Computed values

BaAl2SnO6 (space group P4/mmm)
functional: SCAN
density of states N(E) averaged over approximately EF ± 0.2 eV: 0.158 states/eV per atom